Within DFT (r2SCAN), the (11-20) surface of GeC (P-6m2, No. 187) (film thickness 8.0 Å) is found to have a mean NN distance of 1.799 Å, a vertical distance between the film's topmost and bottommost nuclei of 6.673 Å and a separation of the closest pair of atoms of 1.327 Å.

The (001) surface of Pb5S4Se (I4/m) (11.9 Å film) was studied in DFT (r2SCAN), where its mean NN distance equals 2.724 Å, its vertical distance between the film's topmost and bottommost nuclei equals 9.188 Å and its separation of the closest pair of atoms equals 2.692 Å.

The (11-20) surface of FePd3 (R-3m) (6.8 Å film) was studied in DFT (r2SCAN), where its mean NN distance equals 2.565 Å, its vertical distance between the film's topmost and bottommost nuclei equals 5.399 Å and its separation of the closest pair of atoms equals 2.482 Å.

Within DFT (r2SCAN), the (10-11) surface of Rh2Pd3 (R-3m, No. 166) (film thickness 9.4 Å) is found to have a mean NN distance of 2.642 Å, a vertical distance between the film's topmost and bottommost nuclei of 8.845 Å and a separation of the closest pair of atoms of 2.550 Å.

Within hybrid DFT (HSE06), the (001) surface of Na2Cu2ZrS4 (C2/m) (13.0 Å film) is found to have a mean NN distance of 2.453 Å, a vertical distance between the film's topmost and bottommost nuclei of 11.29 Å and a separation of the closest pair of atoms of 2.267 Å.

A sheet of CrAlSe3 (P21/m, No. 11) (2 monolayers) was studied in r2SCAN+rVV10, where its mean NN distance equals 2.401 Å, its thickness excluding van der Waals radii equals 17.32 Å and its average layer spacing d_avg equals 10.09 Å.

The (11-20) surface of AuGa (P63/mmc, No. 194) (film thickness 9.6 Å) was studied in DFT (r2SCAN), where its mean NN distance equals 2.615 Å, its vertical distance between the film's topmost and bottommost nuclei equals 7.591 Å and its separation of the closest pair of atoms equals 2.583 Å.

The (100) surface of LaAgOSe (P4/nmm) (4.1 Å film) was studied in hybrid DFT (HSE06), where its mean NN distance equals 2.426 Å, its vertical distance between the film's topmost and bottommost nuclei equals 2.855 Å and its separation of the closest pair of atoms equals 2.219 Å.